First-principles data

* cubic ordered Cd0.75Zn0.25S (space group P-43m), Cd-site Cu, 1 out of 12: PBE+D3(BJ) (remark: doubtful: it includes the strain energy of another functional's geometry) substitution energy 1.69 eV